Formula & Case & Theory & Mixing enthalpy ΔH_mix with respect to In4Se3S and In4Te3S in the same 2D structure [meV/atom] \\
\hline
In8Te3Se3S2 & two-dimensional crystal & DFT (PBEsol) & 0.328 \\
In4TeSe2S & sheet & DFT (PBEsol) & 1.299 \\